DFT results

At the r²SCAN level, LuPt5 [Cmmm] shows a density ρ of 19.59 g/cc, an energy relative to competing phases of 17 meV atom⁻¹, an E_coh of 6.18 eV per atom and a DOS(EF) of 0.97 per eV per atom. According to r²SCAN, Ba2Pb3O8 [C2/m] has a mean atomic volume of 18 Å³/atom. At the HSE06, of the electrons alone, at long wavelengths level, Sc2Mo3O12 [Pbcn] shows an optical anisotropy Δn of 0.023 and an index of refraction (n) of 1.718. According to Boltzmann equation in the hybrid HSE06, FeAs4 [C2/m] (temperature: 300) has an orientationally averaged κph at T = 300 K from the BTE with HSE06 force constants of 30.89 W m-1 K-1, a HSE06 Boltzmann-transport lattice thermal conductivity κl along the poorest-conducting direction at 300 K of 23.59 W m-1 K-1, a κL,max/κL,min at 300 K (HSE06, BTE) of 1.59, an average phonon linewidth-to-frequency ratio at 300 K from the Boltzmann transport equation with HSE06 of 0.27 % and a proportion of lattice thermal conductivity due to interband phonon tunnelling at 300 K (Boltzmann transport, HSE06) of 0.12 %. According to r2SCAN with independent particles and HSE06's gap, at long wavelengths, Aurivillius-phase SrBi4Ti4O15 [Cmc21] has a long-wavelength birefringence in the independent-particle approximation of 0.057 and a static refractive index in the independent-particle approximation of 2.31. According to r²SCAN, BaYCuSe3 [Cmcm] has an electron-phonon coupling strength calculated with r2SCAN at a hole concentration of 0.1 per atom of 0.18, a r2SCAN logarithmically averaged phonon energy ħω_log at a doping of 0.1 holes per atom of 10.9 meV, an anisotropic Tc at a doping of 0.1 holes per atom (r2SCAN) of 0.0 K and a r2SCAN superconducting transition temperature at a doping of 0.1 holes per atom of 0.0 K. At the phonons alone in PBEsol, with the spins held in order, at 300 K level, CrB-type MnB shows an electronic mean free path ℓ (300 K, phonon scattering only) of 5.2 nm and a phonon contribution to the electrical resistivity at 300 K of 19.07 micro-ohm cm. Experimentally, MnB (Pnma) has a resistivity of 57 μΩ cm (293 K). According to r2SCAN+rVV10, K2Cu3GaSe4 [C222] has a mean atomic volume of 22 Å³/atom. At the r²SCAN level, ScPt7Ge2 [I4/mmm] shows a modulus of elasticity in shear of 69 GPa and a Young modulus of 186 GPa. At the r2SCAN+rVV10 level, TlSc(SO4)2 [P-3m1] shows a net magnetic moment μ of 0.0 μB/atom. At the r2SCAN+rVV10 level, chalcopyrite LiAlTe2 shows a mean atomic volume of 30 Å³/atom. At the r2SCAN, from the Fermi surface level, TiAl3C3 [P63/mmc] shows a direction-averaged plasma frequency of 3.76 eV. According to r²SCAN, layered hexagonal MgMoN2 has a r2SCAN-BTE κl ∥ a at 300 K of 67.26 W m-1 K-1, a b-axis lattice thermal conductivity at 300 K from the Boltzmann transport equation with r2SCAN of 67.26 W m-1 K-1, a phonon thermal conductivity along the c axis at 300 K from r2SCAN Boltzmann transport calculations of 30.53 W m-1 K-1, a phonon mean free path at which the normalized cumulative κL reaches 0.5 (BTE with r2SCAN, T = 300 K) of 84.3 nm, a Tr(κL)/3 of the isotopically pure material at 300 K (BTE, r2SCAN functional) of 67.18 W m-1 K-1 and a proportion of heat-carrying phonon scattering due to four-phonon interactions in an r2SCAN BTE calculation at 300 K of 1.7 %. According to r2SCAN+U, SrMnO2Br [Cmcm] (remark: without scattering by spins) has a lattice thermal conductivity along the a axis at 300 K from the Boltzmann transport equation with r2SCAN+U of 3.43 W m-1 K-1, a lattice contribution to the thermal conductivity along b at 300 K (Peierls–Boltzmann equation, r2SCAN with a Hubbard U correction) of 1.31 W m-1 K-1, a κph ∥ c (300 K, BTE, r2SCAN with Hubbard U) of 8.42 W m-1 K-1, a phonon thermal conductivity κph in the direction where it is highest, from the Boltzmann equation with r2SCAN+U at 300 K of 8.42 W m-1 K-1 and an average lattice thermal conductivity of the isotopically pure crystal at 300 K (BTE, r2SCAN+U) of 4.41 W m-1 K-1. At the Boltzmann equation in r2SCAN level, BaSe2S [P-421m] shows a Wigner coherence term as a fraction of the total lattice thermal conductivity at 300 K (r2SCAN, Boltzmann transport) of 9.49 %, a κph anisotropy (most conductive over least conductive direction) at T = 300 K in r2SCAN of 1.14, a κ_lat along the lowest-conductivity axis (T = 300 K, r²SCAN) of 0.98 W m-1 K-1, a r2SCAN average phonon linewidth-to-frequency ratio at 300 K of 3.6 % and a direction-averaged lattice contribution to the thermal conductivity at 300 K from Boltzmann transport theory at the r2SCAN level of 1.08 W m-1 K-1. According to G0W0 with spin-orbit coupling, NaNbO(P2O7) [P21/c] has a theoretical energy band gap of 6.5 eV.